DFT results

compound; space group; method; result
Cs4CaMg3F12; #166; GW (G0W0 from r2SCAN); calculated energy gap 11.58 eV
SrScSi4; #55; r2SCAN meta-GGA; "electric field gradient V_zz at Sr 0.46 ×10²¹ V/m²; Sr-site field-gradient asymmetry parameter 0.02; absolute value of the nuclear quadrupole coupling constant of strontium 3.39 MHz; highest pure quadrupole resonance frequency of strontium 0.565 MHz; electric field gradient V_zz at Sc -0.81 ×10²¹ V/m²; Sc-site field-gradient asymmetry parameter 0.11"
C12H24Ca2N6NiO24; #2; r2SCAN+U+rVV10; "electric field gradient V_zz at Ca 1.71 ×10²¹ V/m²; Ca-site field-gradient asymmetry parameter 0.63; absolute value of the nuclear quadrupole coupling constant of calcium 1.68 MHz; highest pure quadrupole resonance frequency of calcium 0.346 MHz; electric field gradient V_zz at Ni -3.50 ×10²¹ V/m²; Ni-site field-gradient asymmetry parameter 0.25"
CuIrF6; P-1; r2SCAN+U; ΔH_f -1.75 eV/atom